DFT results

HSE06 on r2SCAN geometries gives an In atom (bonded to 5 O; to 6 O without the defect; 3.96 Å from the defect) at an O vacancy (charge +2; the missing O was bonded to 2 In and 1 Ga; nearest metals In at 2.2 Å, In at 2.2 Å, Ga at 2.9 Å, In at 3.1 Å and Ga at 3.2 Å) in amorphous InGaO_x (In/Ga = 2/1) (remark: such values missed their lab check, which had only other elements; a learned potential made the glass) a ¹¹⁵In nuclear quadrupole coupling constant (C_Q) of 260 MHz.
r2SCAN gives an In atom (with a share of the trapped electrons; neighbours O at 2.06, 2.21, 2.41 and 2.42 Å; nearest metal In at 2.85 Å; 2.13 Å from the defect) at an O vacancy with one H 2.1 Å away (charge -1; as H on metal; the missing O was bonded to 2 In, 1 Ga and 1 Zn; the metals nearest to the vacant site are In at 1.3 Å, In at 2.1 Å, Ga at 2.3 Å, Zn at 2.7 Å and Ga at 3.4 Å) in a-InGaZnO4 (cooling rate 3 K/ps) (remark: such values missed their lab check, which had only other elements; a learned potential made the glass; metals trap two of the electrons, and in HSE06 such forms are almost never as stable as charge +1; the sign means little, as η is near 1) a ¹¹⁵In nuclear quadrupole coupling constant (C_Q) of -350 MHz and an asymmetry parameter of the nuclear quadrupole interaction of 1.